TaCr2 (I41/amd)
functional: r2SCAN
density of states within about 0.4 eV of the Fermi energy: 0.951 states/eV per atom